| Crystal | Case | Functional | Remark | Reaction energy with each species adsorbed separately [eV] |
|---|---|---|---|---|
| surface reaction HI_ad → H_ad + I_ad on Mo(110) in the presence of 8.9 preadsorbed Cl per nm² | slab cell with a surface area of 1.12 nm² | optB88-vdW//rev-vdW-DF2 | not checked against measurements; the layer rearranges into a higher form than its reference, and a lower one may exist | -0.56 |
| the reaction NH3* + Cl* → NH2* + HCl* on Ru(0001) precovered with 5.9 Cl per nm² | 1.02 nm² cell | r²SCAN+rVV10//rev-vdW-DF2 | not checked against measurements | 1.54 |